DFT results

## RhCsFrF<sub>5</sub> in Pmmm
HSE06 results
calculated band gap: 2.6 eV

## AlGa<sub>3</sub>NAs<sub>3</sub> in P3m1
optB88-vdW results
formation energy per atom: -0.2 eV per atom

## HfTi3Si2C6 in P3m1
SOGGA11 results
formation energy per atom: -0.3 eV per atom

## WTa<sub>4</sub> in R-3m, uniaxially strained by -1.5% along [11-20]
r2SCAN results
remark: without LO-TO splitting
highest optical phonon frequency at Γ: 177 cm⁻¹

## BaLiSb in P4/nmm
PBEsol results
formation energy per atom: -1.0 eV per atom

## LaNi2B2C in I4/mmm
r2SCAN+rVV10 results
formation energy per atom: -0.5 eV per atom

## PbRaSO<sub>6</sub> in P312
LDA results
m<sub>e</sub>*: 0.39 m_0

## Cu<sub>2</sub>CaBaSi<sub>2</sub> in P-3m1
PBEsol results
min. optical phonon freq. at Γ (imag. as negative): 78.72 cm⁻¹
e-ph resistivity at room temperature (I ∥ ab): 18.10 μΩ-cm
300 K lattice-scattering resistivity along c: 74.49 μΩ-cm
electron-phonon coupling strength λ: 0.434
electron mean free path at room temperature: 5.344 nm